Calculated properties

| Compound | System | Method | Remark | log10 of the uptake rate ratio of Mo(110) to SiO$_{2}$ at 250 °C | log10 of the uptake rate ratio of Mo(110) to SiO$_{2}$ at 400 °C |
|---|---|---|---|---|---|
| bare Mo(110) versus amorphous SiO2 with 4.1 OH per nm² | initial uptake of WF6 with no inhibitor, precursor at 10 Pa | transition-state theory on rev-vdW-DF2//r²SCAN+rVV10 (no better than guessing on published processes) | this method missed its lab check on sticking probabilities; first steps on ideal surfaces, not a film's selectivity; one patch of a glass that a learned potential made; the slab has a lower form; this approach missed its lab check on selectivity; uptake on Mo(110) may be too high | 7.2 | 6.7 |